4H-SiC, doped with 10^18 cm⁻³ Al, grown at 2100 °C with anion share 1
functional: VASP (PBEsol with hybrid band edges)
base-10 logarithm of the hole concentration per cm³: 15.87
log10 of the number of compensating elementary charges per cm³: 14.73
supersaturation (μ − μ_sat): -1.64 eV

beryllium-doped BAs with a dopant concentration of 10^18.84 cm⁻³, annealed at 900 °C after growth at 900 °C, an anion share of 0.15 and a hydrogen partial pressure of 10^−3 bar
functional: HSE (25% exact exchange, 33% in cubic BN) defect energies in mass action
base-10 logarithm of the hole concentration per cm³: 18.84
supersaturation (μ − μ_sat): -0.104 eV